Calculated properties

crystal & case & functional & remark & transition level above valence band of monolayer WSe2 (+2/+1) [eV] & transition level above valence band of monolayer WSe2 (+2/0) [eV] \\
\hline
an O vacancy near the interface of amorphous HfO2 on monolayer WSe2 & 2.0 Å into the amorphous HfO2 from interface 1 & TASK & one site in one model; one charge is only metastable; the defect moves or rebonds away from this site; includes a wider rearrangement of the stack; a lower structure may be missing; the same calculation in HSE06 missed its lab check & 2.29 & 2.02 \\